Simulation summary

Compound & Space group & Case & Theory & Remark & Total energy with respect to the P1 configuration with 50% unlike-atom pairs [meV/atom] \\
\hline
Ni2BrCl3 & P-1 & P-1 order with 43% unlike pairs & DFT-LDA & doubtful: it includes the strain energy of another functional's geometry & 2.911 \\
ZnIn3AsSe4 & P1 & P1 order with 39% unlike pairs & HSE & - & 9.996 \\